Computed values

SnNb (Cmcm) | r²SCAN+SOC | calculated band gap Eg: 0.00 eV
Co, slab model of the (0001) surface, about 10 Å thick, with Ir for the outermost Co | MS1 | calculated band gap Eg: 0.00 eV
Nb₄TiGe₃ (I4/mcm), (101)-oriented surface, 4.5 Å film | DFT-r2SCAN | calculated band gap Eg: 0.00 eV
SrMgGe3 (Cmcm), (001) surface, 8.1 Å film | HSEsol | calculated band gap Eg: 0.00 eV